Computed values

r²SCAN+rVV10 on rescaled rev-vdW-DF2 geometries predicts that one carbon atom incorporated on the titanium sublattice of C54-type TiSi$_2$ at 1.0 Å below the silicon-terminated (111) face (axes a < b < c, C relaxes off the site) (remark: the same calculation in rev-vdW-DF2 missed its lab check on pure metals; the clean surface is partly reconstructed) has a ΔE for host + CH$_4$(g) → host with C in place of one Ti + 2 H$_2$(g) + Ti(s) of 4.58 eV.
PBE0-D3(BJ) gives the gas-phase reaction Pb(NEt2)2 → Pb(NHEt)(NEt2) + C2H4 (remark: not checked against measurements) a ΔH^‡(298 K), single step of 228.4 kJ mol⁻¹ and a single-step entropy of activation, ΔS‡, at 298 K and 1 bar of -6 J/(mol K).
r²SCAN on HSE06 geometries predicts that a Co-on-Ga substitution in IGZO [P2/m, No. 10] (Ga and Zn ordered in rows, charge 0, spin 2, about Cs symmetry, nucleus: Co with 5 O at 1.87 to 2.16 Å, part of the defect and with the most spin) (remark: not checked against measurements) has an e²Qq/h (⁵⁹Co) of 153 MHz.
dielectric-dependent range-separated hybrid r²SCAN predicts that O on S's site beside O on S's site across the layer in free-standing monolayer 2H-MoS2 has an equilibrium charge state at midgap of 0.00 e and a single stable charge state of 0.00 e.
r²SCAN+rVV10 predicts that the etch step (*Si)3Si(NH2) + HF(g) → (*Si)2SiF(NH2) + *SiH (HF breaking the Si-Si back bond) on Si(111), with one H on each top Si atom (1.15 nm² cell) has a Si-F distance at the transition state (a bond that the reaction forms) of 2.03 Å, a Si-H distance at the transition state (a bond that the reaction forms) of 1.68 Å, a scissile F–H bond length in the transition structure of 1.31 Å, a TS bond distance of the Si–Si bond cleaved in the reaction of 2.69 Å and a transition-state imaginary frequency ν‡ (lower limit) of 830 cm^-1.
RPBE//r²SCAN+rVV10 gives the etch reaction GaF3(s) + CH3OH(g) → GaF2(OCH3)(g) + HF(g) of periodic bulk crystal of GaF$_3$ [R-3c] (remark: only r2SCAN+rVV10 has a lab check's verdict) an overall reaction energy per atom removed of 1.39 eV.
PBEsol on r²SCAN geometries predicts that Sc_i in amorphous Al$_2$O$_3$ (mean over cells' lowest sites) (remark: not checked against measurements; a learned potential made the glass; charge or spin leaves the guest in some cells; an electronic state is unsure; this method may prefer other sites) has an E(+/2+) - E$_{VBM}$ of 2.96 eV.
vdW-DF2 predicts that SF6 adsorbed on bare TiN(100) (coverage 0.86 per nm², reacted: split into SF2 (unbound) and 4 × F (on Ti), 4 S-F bonds opened) has a shortest bond from adsorbate F to surface Ti of 1.82 Å.